compound; case; method; energy relative to the unstrained cell [meV/atom]; shear stress [GPa]
wurtzite gallium mononitride; +4.5% shear strain between [1-100] and [11-20]; r²SCAN-L; 6.904; 4.899